Calculated properties

At the r2SCAN+rVV10 level, C16H26Cl4N2O8Pt (P-1) shows an elastic constant C11 of 25.6 GPa, an elastic constant C12 of 15.0 GPa, an elastic constant C13 of 11.9 GPa, an elastic constant C22 of 31.6 GPa, an elastic constant C23 of 14.0 GPa and an elastic constant C33 of 38.4 GPa.

According to DFT (r2SCAN), ScPtZn11 (C2/m, monoclinic) has an elastic constant C11 of 152 GPa, an elastic constant C12 of 78.8 GPa, an elastic constant C13 of 83.6 GPa, an elastic constant C22 of 156 GPa, an elastic constant C23 of 87.9 GPa and an elastic constant C33 of 158 GPa.

According to DFT (r2SCAN), Hf2Ni2Al (P4/mbm, tetragonal) has an elastic constant C11 of 231 GPa, an elastic constant C12 of 117 GPa, an elastic constant C13 of 123 GPa, an elastic constant C33 of 221 GPa, an elastic constant C44 of 87.1 GPa and an elastic constant C66 of 78.7 GPa.

At the DFT (r2SCAN) level, LaHfNi2Si2 (P-3m1, trigonal) shows an elastic constant C11 of 247 GPa, an elastic constant C12 of 72.3 GPa, an elastic constant C13 of 76.6 GPa, an elastic constant C33 of 183 GPa, an elastic constant C44 of 62.5 GPa and an elastic constant C14 of 15.0 GPa.

According to DFT (r2SCAN), MnNiSi2 (P2_1, monoclinic) has an elastic constant C44 of 112 GPa, an elastic constant C55 of 112 GPa, an elastic constant C66 of 110 GPa, an elastic constant C15 of 5.4 GPa, an elastic constant C25 of -13.5 GPa and an elastic constant C35 of -0.2 GPa.

According to DFT (r2SCAN), BiSc2TeO8 (Cmmm) has an elastic constant C11 of 392 GPa, an elastic constant C12 of 16.3 GPa, an elastic constant C13 of 132 GPa, an elastic constant C22 of 308 GPa, an elastic constant C23 of 118 GPa and an elastic constant C33 of 341 GPa.

According to DFT (r2SCAN), SrCo3P2 (C2/m, monoclinic) has an elastic constant C11 of 203 GPa, an elastic constant C12 of 39.8 GPa, an elastic constant C13 of 55.7 GPa, an elastic constant C22 of 216 GPa, an elastic constant C23 of 62.1 GPa and an elastic constant C33 of 117 GPa.

According to DFT (r2SCAN), Mn5Sn (Cmmm, orthorhombic) has an elastic constant C11 of 128 GPa, an elastic constant C12 of 64.0 GPa, an elastic constant C13 of 41.1 GPa, an elastic constant C22 of 98.3 GPa, an elastic constant C23 of 65.7 GPa and an elastic constant C33 of 126 GPa.